DFT results

## H/Si(100)-(2×1) (1 H per dimer atom, then H → I at 5.1 nm⁻²), recoil ejection of SiI from the surface, kick along the outward normal to the group SiI as a whole, which has 3 Si-Si bonds to the surface and whose Si lies 2.35 Å below the highest atom, 1.18 nm² cell at 0 K, one trajectory after a recoil of 28.13 eV, the departing fragment being the kicked atoms with any ligands that hung on them, less any that have broken away
r2SCAN molecular dynamics results
kinetic energy associated with the fragment's normal velocity at 66.31 fs: 19.40 eV
kinetic energy associated with the fragment's normal velocity at 76.52 fs: 18.92 eV
kinetic energy associated with the fragment's normal velocity at 127.59 fs: 1.60 eV
kinetic energy associated with the fragment's normal velocity at 142.76 fs: 1.58 eV

## fluorinated monoclinic HfO₂ (001) bearing 7.6 bridge-bonded F/nm², then modified by 0.9/nm² substitutions of 2 F for an O, recoil ejection of HfF from the surface, E_recoil = 16.03 eV applied to HfF as a whole along the outward surface normal, 3 Hf-O and 3 Hf-F surface bonds, Hf 1.70 Å below the topmost atom, 1.06 nm² cell, 0 K, single trajectory, desorbing fragment = kicked atoms and any ligands dragged along, minus those lost
r2SCAN molecular dynamics results
remark: may be off, as the trajectory didn't conserve energy well
kinetic energy associated with the fragment's normal velocity at 140.45 fs: 2.71 eV
kinetic energy associated with the fragment's normal velocity at 171.56 fs: 2.61 eV
kinetic energy associated with the fragment's normal velocity at 201.56 fs: 2.65 eV
kinetic energy associated with the fragment's normal velocity at 231.56 fs: 2.60 eV
kinetic energy associated with the fragment's normal velocity at 266.17 fs: 2.10 eV
kinetic energy associated with the fragment's normal velocity at 303.17 fs: 1.76 eV